DFT results

- PtS2, sheet: HSE06@PBE conduction band minimum below the vacuum level 4.43 eV
- SnTiS₄, 2D sheet, in-plane εxx = εyy = +1.5%: DFT-PBE conduction band minimum below the vacuum level 6.35 eV
- InTe, 2D sheet: DFT (r2SCAN) conduction band minimum below the vacuum level 3.78 eV
- AlBP2, sheet: hybrid DFT (HSE06) conduction band minimum below the vacuum level 3.32 eV